Task: estimate the PBE+D3(BJ) result for HfTe8TiZr2 [P2/m, #10] (remark: doubtful: the average over energy may be far from the value at the Fermi level itself, and can even change the other way).
Answer: N(E) within ~0.4 eV of E_F 0.359 states/eV per atom

Q: What does SevenNet-l3i5+D3(BJ) (machine-learned potential) give for Ca4Hf3SnO12 [P-1]?
A: The ΔH_f is -3.22 eV atom⁻¹.